First-principles data

Compound & Case & Method & Remark & Result \\
\hline
monoclinic HfO2 & C at an interstitial site, total magnetic moment 1 μB for q = -3 and 0 μB for q = -4, metastable configuration at q = -3 & DD-r2SCAN & one charge is never the lowest (negative U); the same atoms are lower as another defect; an unsure charge correction; the host also self-traps holes; such values missed their lab check & vertical PL energy, valence band hole captured by the defect at q = -4 3.16 eV; Franck-Condon photoionization energy for hole release from charge -3 5.79 eV \\
clean (001)-oriented C54 TiSi2 surface & surface Si atom (bonded to 2 Si and 4 Ti, and to Pt of the adsorbate; level with the adsorbate-free surface's top heavy atom; one of 2 alike) beside reacted Pt(MeCp)Me3 (split into C3H9Pt (on Si and Ti) and C6H7 (on Ti)), adsorbed at an areal density of 0.64/nm² & RPBE ΔSCF on r2SCAN+rVV10 geometries & its lab check passed, but had no case like this; the thin slab distorts; the surface is metastable, as it has a lower form; other products may be lower & Si 2p3/2 core-level binding energy (CLBE, Fermi-level reference, aligned to one measured peak) 99.37 eV; Si 2p3/2 CLS relative to the substrate component 0.29 eV \\
the gas-phase reaction Hf(CH3O)3Cp + cyclo[CH2SiH2CH2SiH2] → Hf(CH2SiH2CH2SiH2(cyclo[CHCHCHCHCH]))(CH3O)3 & second reactant: a molecular model of a carbosilane ring of two Si; surface modeled: a low-k organosilicate & PBE0-D3(BJ)//ωB97X-D3(BJ) & not checked against measurements & heat of reaction ΔH at 298 K 31.5 kJ mol⁻¹ \\
ZrO2:Sc,F (antipolar Pbca, Sc = 6.25% of cations, F = 3.12% of anions) & cell and ions relaxed to zero stress, single Zr30Sc2O62F2 SQS cell & LDA & not checked against measurements & shortest axis of the pseudocubic unit cell 4.983 Å; b_pc (a_pc ≤ b_pc ≤ c_pc) 5.034 Å; max(a_pc, b_pc, c_pc) 5.205 Å \\
amorphous Si3N4 with 4.3 NH2 and 4.3 NH per nm² & reaction [C11H19O2]* + MoO2Cl2 → Cl* + [C11H19O2]MoO2Cl at a full inhibitor layer of 2,2,6,6-tetramethyl-3,5-heptanedione (enol) (bound by Hthd + NH2* → C11H19O2* + NH3; 1.7 per nm²), 1.16 nm² cell, gas at 10 Pa & transition-state theory on r2SCAN+rVV10 & not checked against measurements; from a constrained structure, not a true saddle; its edge-sharing tetrahedra may be unusually reactive; one patch of a glass that a learned potential made; the slab has a lower form; with estimated vibrations & log10 of the pre-exponential factor for the reaction from the adsorbed state in s⁻¹ at 400 °C 12.4; log10[k(400 °C)/s⁻¹] for the adsorbed precursor state reacting -12.5 \\
polar o-phase (Pca21) Hf0.5Zr0.5O2 (010) film with 8 layers of metal ions and vacuum on both sides & P_s along c, interleaved Hf and Zr atomic layers, double-sided H2O adsorption, 2 per side per 27 Å² cell & HSE06 on r2SCAN+rVV10 geometries & the same calculation in r2SCAN+rVV10 missed its lab check & E_surf (mean of both faces, relative to the crystal and free H2O at 0 K) -0.03 J/m2; mean H2O uptake energy per molecule, relative to the adsorbate-free film (negative if downhill) -1.540 eV \\
r-TiO2 (rutile phase) & (111)-oriented film, pseudomorphic on WO2, C2/c symmetry, axes of the ideal rutile cell with a ≤ b & PBEsol & the same calculation in r2SCAN+rVV10 missed its lab check; r2SCAN+rVV10 missed a lab check of how strain shifts anatase's soft mode; undoped rutile TiO2 comes out much too soft & soft TO mode frequency for E ∥ a 128 cm^-1; soft phonon frequency for polarization along b 128 cm^-1; ω_soft (E ∥ c) 94 cm^-1; soft-mode share of the a-axis lattice permittivity 0.12; soft-mode fraction of the ionic dielectric constant along b 0.12; fractional soft-mode contribution to ε_ion along c 0.29 \\
amorphous ternary oxide containing indium and zinc in a mole ratio of 5 to 1 & In atom (bonded to 4 O at 2.02 to 2.11 Å), quenched structure 1, no defects & r²SCAN & such values missed their lab check, which had only other elements; a learned potential made the glass; the sign means little, as η is near 1 & ¹¹⁵In NMR quadrupolar coupling parameter C_Q -155 MHz; asymmetry parameter of the nuclear quadrupole interaction 0.95 \\